Computed values

W3MoSe4Te4 [Pm], +2.4% shear deformation between [001] and [010] by rVV10 => strain energy Es 0.647 meV atom⁻¹, shearing stress (τ) 0.340 GPa
Zn2SnSiO6 [R3], (0001) biaxial strain, ε = -1.2% by rigid-ion Morse (force field) => strain energy Es 4.000 meV atom⁻¹, half-trace of the in-plane stress tensor (compression negative) -5.407 GPa